## La2Pd2Ge [C2/c]
r²SCAN results
heat of formation: -0.91 eV atom⁻¹